Calculated properties

When tetragonal (P42/nmc) HfO2 with Si on 6.25% of the cation sites and uncompensated vacancies on 1.56% of the O sites (stress-free, one quasi-random Hf30Si2O63 cell) is calculated with HSE06 on r2SCAN+rVV10 geometries (remark: the same calculation in r2SCAN+rVV10 missed its lab check; the tetragonal cell is distorted, and is tetragonal only on average), the energy relative to the polar Pca21 phase is -9.8 meV per formula unit.

When an isolated Cl⁰–Mn⁰ atom pair (lowest electronic state found, relative to the separated-atom limit) is calculated with scalar-relativistic MP2 (remark: not checked against measurements), the interaction energy (0.2 Å apart) is 8144.3 eV, the interaction energy (0.25 Å apart) is 5159.9 eV, the interaction energy (0.3 Å apart) is 3376.8 eV, the interaction energy (0.35 Å apart) is 2297.5 eV, the interaction energy (0.4 Å apart) is 1606.9 eV and the interaction energy (0.45 Å apart) is 1151.8 eV.

When gaseous SbHBr2⁺ (doublet, rearranged, cation of: dibromohydridoantimony) is calculated with ωB97X-D3(BJ), the zero-point energy is 0.232 eV.

When the gas-phase reaction Hf(NMe2)3(StBu) → Hf(NMe2)3(SH) + Me2C=CH2 is calculated with PBE0-D3(BJ), the magnitude of the transition state's imaginary frequency is 955 cm-1, the C-H distance in the transition state (breaking bond) is 1.193 Å, the S-C distance in the transition state (breaking bond) is 2.918 Å and the S-H distance in the transition state (forming bond) is 1.986 Å.

When a Zn atom (bonded to 4 O; 2.73 Å from the defect) at an O vacancy holding one H (charge +1; as H on metal; the missing O was bonded to 2 In and 2 Zn; nearest metals In at 2.1 Å, Zn at 2.2 Å, In at 2.5 Å, Zn at 2.7 Å and Zn at 2.7 Å) in amorphous In-Zn oxide (In:Zn = 1:3) is calculated with LAK on r2SCAN geometries (remark: such values missed their lab check; a learned potential made the glass), the quadrupole coupling C_Q of ⁶⁷Zn is 18.0 MHz.

We ran HSE06 on r2SCAN+rVV10 geometries on m-phase HfO₂ (P21/c) with a silicon content of 6.25% of all cations (polar-phase (001) in-plane lattice, ε∥ = +3%, this phase in its lowest-energy epitaxial orientation, single quasirandom Hf₃₀Si₂O₆₄ supercell) (remark: not checked against measurements) and found that its theoretical band gap (counting any defect levels) is 5.79 eV.

When m-phase HfO₂ with P21/c symmetry (+1% biaxial strain relative to the polar phase's (011) plane, lowest-energy orientation for this phase) is calculated with HSE06 on r2SCAN+rVV10 geometries (remark: not checked against measurements), the energy relative to the polar Pca21 film is 65.8 meV per formula unit.

When H₂Se on clean NiAl(110) (coverage 1.08 per nm², reacted: split into Se (on Al and Ni) and 2 × H (on Ni), 2 Se-H bonds opened) is calculated with RPBE (remark: the same calculation in r2SCAN+rVV10 missed its lab check; other products may be lower), the reactive adsorption energy from the gas (negative if exothermic) is -2.16 eV.